Calculated properties

crystal	system	functional	remark	mean Born effective charge Z*_aa of Hf [e]	bb component of the Born effective charge tensor averaged over Hf sites [e]	mean cc component of the Born effective charge tensor of Hf [e]	mean Born effective charge Z*_aa of Ti [e]	bb component of the Born effective charge tensor averaged over Ti sites [e]	mean cc component of the Born effective charge tensor of Ti [e]
perovskite SrTiO3 with 6 Ba for Sr and 6 Hf for Ti in 8 formula units	one quasi-random cell, stress-free, space group Cm, pseudocubic axes a ≤ b ≤ c	PBEsol on r2SCAN+rVV10 geometries	not checked against measurements	6.08	6.08	5.84	5.96	5.96	5.24